Calculations on K2ZnSnSe4 (#121) with LDA yield a computed direct gap Eg,dir of 1.816 eV.
Calculations on Sn3GeSi8 (#8) (-2.25% [001] uniaxial strain, lateral dimensions fixed) with GFN1-xTB (tight binding) yield a strain energy of 3.705 meV per atom and a σ_uniaxial (tensile > 0) of -1.985 GPa.
Calculations on Xe (#225) with TPSS yield a reciprocal of the direction-averaged inverse hole effective mass of 2.189 mₑ.
Calculations on MgWN2 (P63/mmc) (+2% biaxial strain in the (0001) plane) with r2SCAN yield a mean atomic volume of 10.0 A^3/atom.
Calculations on BaRu2SiP (#107) (uniaxially strained by -3% along [001]) with CHGNet 0.3.0 (machine-learned potential) yield a mean atomic volume of 20.6 A^3/atom.
Calculations on ZrSeTe (#1) with vdW-DF-C09 (remark: doubtful: it includes the strain energy of another functional's geometry) yield an energy difference ΔE with respect to the P21/m ordered configuration of -3.333 meV per atom.
Calculations on Ru3Ga (#225) with PBEsol yield a formation energy of 0.13 eV per atom.
With HSE06, we obtain for Pt5Ga3 (#55) an electronic density of states near the Fermi level (within about 0.4 eV) of 0.232 states/eV per atom.
With rev-vdW-DF2, we obtain for C6H12N2PdS4 (P-1) (at 4.5 GPa) (remark: doubtful) a conduction-band effective mass of 2.23 mₑ.
With HSEsol, we obtain for ilmenite-type ZnTiO3 (#148) ((0001) biaxial strain, ε = +3%) a computed band gap of 4.65 eV. In experiments on unstrained ZnTiO3 (R-3), the band gap is 3.06 eV.
With BEEF-vdW, we obtain for Ti6PdSn (#148) an electronic density of states near the Fermi level (within about 0.4 eV) of 1.290 states/eV per atom.
With RPA@r2SCAN, we obtain for Ni3P2 (#115) a formation energy of -0.30 eV per atom.
Calculations on KAuSe2O8 (#2) (lattice parameters set to KAuS2O8 values) with HLE16 yield a computed band gap of 1.70 eV.
With EAM (force field), we obtain for Co10NiPtAl4 (#44) (uniaxially strained by -1.5% along [100]) a strain energy of 0.895 meV per atom and a σ_uniaxial (tensile > 0) of -1.557 GPa.
Calculations on NaLaNiCuAs2 (#187) ((0001) biaxial strain, ε = +0.8%) with PBEsol yield a mean atomic volume of 20.0 A^3/atom.
Calculations on CaCu4In (F-43m) (at 2 GPa) with WC yield an electronic density of states near the Fermi level (within about 0.2 eV) of 0.452 states/eV per atom.